DFT results

## RuCo3 [P-6m2]
LDA results
remark: doubtful: it includes the strain energy of another functional's geometry
heat of formation: 0.1 eV/atom

## Pb3GeSe4 [Pm], chemically ordered, P1
LDA results
remark: doubtful: it includes the strain energy of another functional's geometry
heat of formation: -0.3 eV/atom

## YCr3Ni2 [P6/mmm]
PBEsol results
heat of formation: 0.1 eV/atom

## Sn2GeC5 [Imm2]
PBEsol results
heat of formation: 1.0 eV/atom

## Ti3Mo [Immm]
RPA@r²SCAN results
heat of formation: 0.0 eV/atom

## CsNa2As [Fm-3m]
HSE06 results
heat of formation: -0.3 eV/atom

## ZrPtS3Se [Cm]
r²SCAN+D3(BJ) results
heat of formation: -1.1 eV/atom

## Ti3Cu2Ga3 [P-62m]
r2SCAN results
heat of formation: -0.3 eV/atom

## CdSrPBr [R3m]
PET-OMat-S (machine-learned potential) results
heat of formation: -1.1 eV/atom

## Zr2CoPtCu2Sn2 [P-4m2]
LDA results
remark: doubtful: it includes the strain energy of another functional's geometry
heat of formation: -0.5 eV/atom

## RhRu7 [Fm-3m]
BEEF-vdW results
heat of formation: 0.1 eV/atom

## Zr4Ni5Ag3Sn4 [P-43m]
vdW-DF2 results
heat of formation: -0.2 eV/atom

## BaYAgSe3 [Cmcm]
r2SCAN results
heat of formation: -1.8 eV/atom

## Mg4SSeTe2 [P-4m2]
PBEsol results
heat of formation: -1.0 eV/atom

## Pd4Cu5 [I4/mmm]
PBEsol results
heat of formation: -0.1 eV/atom

## KZnN3O6 [R3]
BEEF-vdW results
heat of formation: -0.7 eV/atom

## NiFe3O6 [Cmmm]
PBEsol results
remark: not the ground state; doubtful
heat of formation: -1.1 eV/atom

## AlPSnS [P3m1]
RPA@r²SCAN results
heat of formation: -0.6 eV/atom

## YLu3Cu4C4 [Cmmm]
GAM results
remark: doubtful: it includes the strain energy of another functional's geometry
heat of formation: 0.4 eV/atom

## LaAuCu2 [Amm2]
r2SCAN results
heat of formation: -0.4 eV/atom

## Sn2NbVO8F2 [Cm]
HSE06 results
heat of formation: -2.3 eV/atom

## TaNbCo2Si4 [P-4m2]
LDA results
remark: doubtful: it includes the strain energy of another functional's geometry
heat of formation: -0.4 eV/atom

## ZrCu2Si [P63/mmc]
r2SCAN results
heat of formation: -0.4 eV/atom

## SrB2S4 [I4/m]
PBEsol+D3 results
heat of formation: -1.0 eV/atom